Calculations on ordered InP0.5As0.25Sb0.25 [Pm, #6] with PET-OMat-S+D3(BJ) (machine-learned potential) yield a formation energy from the elements of -0.1 eV/atom.
Calculations on ThRhGa [P-62m] with DFT (r2SCAN) yield a formation energy from the elements of -1.0 eV/atom.
With DFT (PBEsol), we obtain for Cr2BiAgO8 [I-4, #82] a formation energy from the elements of -1.5 eV/atom.
Calculations on Mo3Se2S4 [P1, #1] with PET-MAD-S 1.6+D3(BJ) (machine-learned potential) yield a formation energy from the elements of -1.0 eV/atom.